| Formula | Space group | Case | Functional | Remark | Result |
|---|---|---|---|---|---|
| hexagonal Nb4GaC2P | P-6m2 | Li substituting for Ga, 1 out of 4 | HISS | - | density of states within about 0.4 eV of the Fermi level 0.271 states/eV per atom |
| rhombohedral niobium iron sulfide (Nb8FeS9) | R3m | closely spaced impurity pair | DFT-PBEsol | - | density of states within about 0.4 eV of the Fermi level 0.560 states/eV per atom; spin polarisation near the Fermi level -3.22 %; net spin moment of the cell 2.383 μB; largest spin moment on one atom 2.315 μB |
| trigonal Hf-Pd-Ga compound HfPd3Ga2 | P-3m1 | Cd substituting for Pd (next to 7 Ga, 1 Hf and 6 Pd), 1 out of 18 | TM | - | density of states within about 0.4 eV of the Fermi level 0.460 states/eV per atom |
| tetragonal Ta-V-Rh compound TaV5Rh2 | P-4m2 | neutral antisite Ta on the Rh sublattice, 32 atoms per supercell | HISS | - | density of states within about 0.4 eV of the Fermi level 0.526 states/eV per atom |
| rhombohedral Ru-Ir compound Ru4Ir | R-3m | neutral Ir monovacancy, 35 atoms per supercell | r2SCAN+D3(BJ)-ATM+SOC | - | density of states within about 0.4 eV of the Fermi level 1.013 states/eV per atom |
| orthorhombic Ir-Ag-Pt-Cu compound Ir8AgPtCu2 | Imm2 | - | DFT-r2SCAN | - | density of states within about 0.4 eV of the Fermi level 1.161 states/eV per atom; energy of mixing from Ir4AgCu and Ir4PtCu in the Amm2 structure -0.040 meV/atom |
| 4Hb-tantalum diselenide | P63/mmc | vanadium substituting for Ta (site 2 of 2), 25% V substitution | SCAN+rVV10 | - | density of states within about 0.4 eV of the Fermi level 0.455 states/eV per atom; largest spin moment on one atom 1.297 μB |
| orthorhombic ordered Zr2.5Ti2.5Ge3 | Amm2 | - | BEEF-vdW | - | density of states within about 0.4 eV of the Fermi level 0.661 states/eV per atom |
| monoclinic Au-In compound Au8In3 | C2/m | - | TM | - | density of states within about 0.4 eV of the Fermi level 0.302 states/eV per atom |
| BaIr2PdGa4 | R-3m | - | DFT-HSE06 | doubtful | density of states within about 0.4 eV of the Fermi level 0.293 states/eV per atom |
| hexagonal Gd-Cd compound GdCd2 | P6/mmm | Lu substituting for Gd, 25% Lu substitution | HISS | - | density of states within about 0.4 eV of the Fermi level 0.474 states/eV per atom; spin polarisation near the Fermi level 16.71 %; net spin moment of the cell 23.36 μB; largest spin moment on one atom 7.457 μB |
| orthorhombic Ca4Mg2Pd5AuAs8 | Amm2 | closely spaced impurity pair | DFT-HSE06 | - | density of states within about 0.4 eV of the Fermi level 0.299 states/eV per atom |
| CoSi4 | I4/mmm | Pd substituting for Co, 1 in 5 | N12 | - | density of states within about 0.4 eV of the Fermi level 0.272 states/eV per atom |
| Mg3Ir2RhSn3 | P-62m | neutral Rh interstitial, 27-atom cell | DFT-PBEsol | - | density of states within about 0.4 eV of the Fermi level 0.468 states/eV per atom |
| monoclinic NbMo3S3Se5 | Cm | N substituting for S (next to 2 Mo and 1 Nb), 1 out of 6 | r2SCAN+D3(BJ) | doubtful: the average over energy may be far from the value at the Fermi level itself, and can even change the other way | density of states within about 0.4 eV of the Fermi level 0.309 states/eV per atom |
| monoclinic ordered Ba0.25Sr0.25Ca0.5AuIn | C2/m | - | MS1 | - | density of states within about 0.4 eV of the Fermi level 0.551 states/eV per atom |